First-principles data

compound & method & remark & result \\
\hline
fcc Al(111) on top of trigonal CaO₂H₂(0001) & r²SCAN+rVV10 & this method failed a lab check: work of separation & work of separation 0.286 J/m² \\
monoclinic AlNbO₄(201̄) on top of TiO₂(100) [P4₂/mnm] & r²SCAN+rVV10 & - & work of separation 0.658 J/m²; shortest distance across 1.84 Å; interface dipole -0.409 eV \\